First-principles data

compound	symmetry	theory	remark	ΔE_mix vs. C2/m Pb3SSe2 and C2/m Pb3STe2 [meV/atom]
Pb6S2TeSe3	C2	r²SCAN	-	6.340
Pb3STeSe	C2	rVV10	doubtful: it includes the strain energy of another functional's geometry	10.48